Crystal & Symmetry & System & Functional & Result \\
\hline
Ir & Fm-3m & unsupported 0.67-nm-thick nanosheet with (111) faces, made, slab of 3 atomic layers, ordered Cl adlayer (7.8 atoms/nm²) on the top surface & r2SCAN & height of Cl above the film's highest atom 2.29 Å; shortest distance from adsorbed Cl to Ir 2.29 Å; shortest distance from adsorbed Cl to Cl 2.72 Å \\
Ru & P6$_3$/mmc & unsupported 1.07-nm-thick nanosheet with (0001) faces, made, slab of 5 atomic layers, ordered Cl adlayer (7.9 atoms/nm²) on the top surface & r2SCAN & height of Cl above the film's highest atom 1.94 Å; shortest distance from adsorbed Cl to Ru 2.40 Å; shortest distance from adsorbed Cl to Cl 2.71 Å \\